DFT results

Compound & System & Theory & Remark & Initial-state Ga 1s core-level binding energy shift relative to the Ga average in the defect-free film [eV] & Ga 1s binding energy shift without final-state effects, relative to the same atom in the absence of the defect [eV] \\
\hline
non-crystalline InGaZnO4 formed by cooling at 270 kelvin per picosecond & Ga atom (with a share of the trapped electrons; neighbours O at 1.91, 1.92 and 1.95 Å; nearest metal Ga at 2.54 Å; 4.11 Å from the defect) at an O vacancy holding one H (charge -1; as H on metal; the missing O was bonded to 1 In, 1 Ga and 2 Zn; nearest metals Ga at 1.9 Å, In at 2.2 Å, Zn at 2.2 Å, Zn at 2.7 Å and Zn at 3.6 Å) & r²SCAN & not checked against measurements; a learned potential made the glass; it may ionize in a larger cell; metals trap two of the electrons, and in HSE06 such forms are almost never as stable as charge +1; without the cell's charged background, about 0.2 eV higher per unit of positive charge; with the core hole its sign may differ & -0.41 & -0.16 \\
amorphous-phase Ga2O3 & Ga atom (bonded to 4 O; 3.33 Å from the defect) at interstitial H (charge -1; as H on metal; nearest metals Ga at 1.5 Å, Ga at 1.9 Å, Ga at 2.9 Å, Ga at 3.2 Å and Ga at 3.3 Å) & r²SCAN & not checked against measurements; a learned potential made the glass; usually not the lowest form at this charge; without the cell's charged background, about 0.2 eV higher per unit of positive charge; with the core hole its sign may differ & 0.04 & 0.14 \\
amorphous In-Ga-Zn oxide (In:Ga:Zn = 1:3:2) & Ga atom (bonded to 4 O; 3.88 Å from the defect) at interstitial H (charge -1; as H on metal; nearest metals Zn at 1.7 Å, In at 1.8 Å, Ga at 2.8 Å, In at 3.2 Å and Zn at 3.2 Å) & r²SCAN & not checked against measurements; a learned potential made the glass; the structure isn't a minimum in HSE06; usually not the lowest form at this charge; without the cell's charged background, about 0.2 eV higher per unit of positive charge; with the core hole its sign may differ & -0.45 & -0.33 \\
non-crystalline Ga-Zn oxide of metal composition Ga:Zn = 5:1 & Ga atom (bonded to 4 O; 3.87 Å from the defect) (the lower in shift of 2 such) at an O vacancy holding one H (charge -1; as H on metal; the missing O was bonded to 3 Ga; nearest metals Ga at 1.6 Å, Ga at 1.8 Å, Ga at 2.1 Å, Ga at 3.4 Å and Ga at 3.4 Å) & r²SCAN & not checked against measurements; a learned potential made the glass; metals trap two of the electrons, and in HSE06 such forms are almost never as stable as charge +1; without the cell's charged background, about 0.2 eV higher per unit of positive charge; with the core hole its sign may differ & -0.83 & 0.01 \\